LDA+U+SOC run on MgIn3O (space group Pm-3m), on the lattice of MgY3O finished: theoretical band gap = 0.00 eV
r2SCAN run on NbTaW2Si2 (space group Fmm2) finished: density of states within about 0.2 eV of the Fermi level = 0.699 states/eV per atom, Drude plasma energy (mean over directions) = 4.305 eV, resistivity times mean free path, ρλ (mean over directions) = 11.50 10⁻¹⁶ Ω m²
r2SCAN run on W2Nb3C5 (space group P-6m2) finished: density = 10.59 g/cm³, mean distance to the nearest neighbour = 2.220 Å, lattice constant a = 2.989 Å, lattice constant c = 14.31 Å, mean distance from the Nb site to its 6 nearest neighbours = 2.273 Å
MACE-MPA-0 (machine-learned potential) run on Al3Bi2SbO6 (space group C2/m) finished: volume = 13.7 Å³/atom
r2SCAN+rVV10 run on TiMn2Ga (space group Fm-3m), -1.2% biaxial strain in the (001) plane (remark: doubtful) finished: volume = 13.9 Å³/atom
PBEsol run on Cd3HgTe4 (space group R3m) (remark: doubtful: the gap is so narrow that the bands may be crossed or inverted) finished: theoretical band gap = 0.13 eV [measured: Cd0.75Hg0.25Te (alloy, F-43m): optical gap = 1.15 eV (film, electrodeposited as x = 0.72, annealed at 300 C with Hg loss, optical absorption)]
CHGNet 0.3.0 (machine-learned potential) run on brookite titanium dioxide (space group Pbca), +6.75% shear strain between [100] and [001] (remark: without LO-TO splitting) finished: highest zone-center phonon = 816 cm-1 [measured: unstrained TiO2 (rutile, P42/mnm): highest zone-centre phonon = 826 cm⁻¹ (single crystal, B2g mode)]
revTPSS run on AlSnSe2 (space group I4/mcm) finished: density of states within about 0.4 eV of the Fermi level = 0.296 states/eV per atom
M06-SX run on Au2PSe4 (space group I-42m) finished: density of states within about 0.2 eV of the Fermi level = 0.582 states/eV per atom
HSE06 run on InAl4P5 (space group R3m), -0.5% biaxial strain in the (0001) plane finished: theoretical band gap = 1.74 eV
vdW-DF-cx run on hawleyite (cadmium sulfide), +2% uniaxial strain along [001], other dimensions held finished: energy relative to the unstrained cell = 1.899 meV/atom, uniaxial stress, positive in tension = 1.368 GPa
HSE06 run on ZrTa5Pt2 (space group P-4m2) (remark: doubtful: it includes the strain energy of another functional's geometry) finished: formation energy = -0.53 eV/atom
rev-vdW-DF2 run on HfZr2Se3Te3 (space group P3m1), at 4.5 GPa finished: density of states within about 0.2 eV of the Fermi level = 0.280 states/eV per atom
PBEsol run on SrYAgS3 (space group Cmcm) finished: static dielectric constant = 17.9
PBEsol run on SrZn2GaSi (space group I4mm), +1.6% uniaxial strain along [100] finished: volume = 19.1 Å³/atom
PBEsol run on LuScAu2O6 (space group P2/m), on the lattice of ScGaAu2O6 finished: lowest optical phonon at the zone centre (negative if imaginary) = -70.36 cm⁻¹
WC run on Au2Ag2In3Sn5 (space group Fmm2) (remark: doubtful: it includes the strain energy of another functional's geometry) finished: energy of mixing from AuAgIn4 and AuAgSn4 in the P4/mmm structure = -3.912 meV/atom
HSE06 run on Zn2SSe (space group Pmc21) finished: theoretical band gap = 2.88 eV
revTPSS run on Cu2Si (space group Fm-3m) finished: density of states within about 0.2 eV of the Fermi level = 0.360 states/eV per atom, mean Fermi velocity = 10.80 10⁵ m/s
PBEsol run on CaPd2Sn (space group C2/m) finished: volume = 20.5 Å³/atom
r2SCAN run on TiTaMnNi (space group F-43m) finished: lowest optical phonon at the zone centre (negative if imaginary) = 176.5 cm⁻¹
PBEsol run on ZrW2Mo2C5 (space group P3m1) finished: density of states within about 0.2 eV of the Fermi level = 0.378 states/eV per atom, shear modulus (Hill average) = 202.2 GPa, Young's modulus (Hill average) = 505.5 GPa, elastic constant C11 = 589.2 GPa, elastic constant C12 = 209.7 GPa, elastic constant C13 = 154.8 GPa
LDA run on BiSbV2O8 (space group P2), +4.5% biaxial strain in the (100) plane, other dimensions held finished: energy relative to the unstrained cell = 16.83 meV/atom, mean in-plane stress, positive in tension = 3.703 GPa
HSE06+D3(BJ) run on MgAl2SnO6 (space group P-3m1), on the lattice of MgGa2SnO6 finished: theoretical smallest direct gap = 1.436 eV